First-principles data

According to PBEsol + Boltzmann transport with a constant mean free path, Li₂RhGa in F-43m (cell and coordinates from the r²SCAN meta-GGA) (remark: the same calculation in r2SCAN missed its lab check; the mean Hall coefficient's sign depends on the scattering that is assumed) has a low-field Hall coefficient R0 at T = 295 K of -0.299 ×10⁻¹⁰ m³/C.

According to ωB97X-D3(BJ) (ωB97X-V for some structures), the gas-phase oxidative addition Ru(PhEt) + SiH2Cl2 → RuH(SiHCl2)(PhEt) (PhEt: ethylbenzene) has a ΔSr(T = 298 K, P = 1 bar) of -194.5 J/(mol K) and a zero-point energy correction to the reaction enthalpy of 8.8 kJ mol⁻¹.

According to r2SCAN+rVV10, the etch step (*Ge)SiI3 + HF(g) + H2O(g) → *GeH + H2O(g) + SiI3F(g) (HF breaking the last Si-Ge back bond, with H2O as the proton's relay) on slab of Ge(111) whose top-layer atoms are each capped with one H (lateral cell size: 1.25 nm²) (remark: this method missed its lab check on barriers; a higher saddle may lie on the way; the saddle covers only part of the step) has an activation barrier relative to the adsorbed reactants of 1.68 eV, an ETS (relative to separated reactants) of 0.83 eV and an energy barrier for the back reaction from the adsorbed product complex of 2.03 eV.

According to rev-vdW-DF2 with HSE06 band edges, Ta_Ti in tetragonal perovskite PbTiO₃ (atoms exchanged with reservoirs of the pure elements) (remark: not checked against measurements) has a formation energy for EF in the middle of the band gap of 0.22 eV and a favored charge state for the Fermi level at the gap center of 1 e.

At the HSE06 on r2SCAN+rVV10 geometries level, the (010) 180° domain wall in orthorhombic Pca21 HfO₂ (at +1% equibiaxial strain across the polar axis, tetragonal pattern retained and polar layers in register) (remark: not checked against measurements) shows a calculated bandgap (of a single domain, on the supercell's k-mesh) of 6.10 eV, a calculated bandgap (with the walls, on the supercell's k-mesh) of 5.92 eV, a valence band maximum relative to that of a single domain of 0.21 eV and a conduction band minimum relative to that of a single domain of 0.03 eV.

According to LAK on r2SCAN geometries, a Ga atom (bonded to 4 O at 1.82 to 1.89 Å) (the higher in coupling of 2 such) in amorphous InGaZnO_x (In/Ga/Zn molar ratio 1/2/1) (defect-free, melt-quenched sample 2) (remark: such values missed their lab check; a learned potential made the glass) has a ⁷¹Ga quadrupolar coupling constant C_Q of 20.1 MHz.

According to rev-vdW-DF2, HCl adsorbate on the clean (10-10) surface of ruthenium (coverage 1.09 per nm², reacted: split into Cl (on Ru) and H (on Ru), 1 Cl-H bond opened) (remark: the same calculation in r2SCAN+rVV10 missed its lab check) has a reactive adsorption energy E_ads vs. gas-phase adsorbate (more negative = stronger binding) of -2.33 eV.

At the ωB97M-V//ωB97X-D3(BJ) level, the gas-phase dissociation Si(OMe)3(OtBu)⁺ → Si(OMe)3 + OtBu⁺ (rearranged) (remark: not checked against measurements) shows a fragmentation energy at 0 K of 2.14 eV.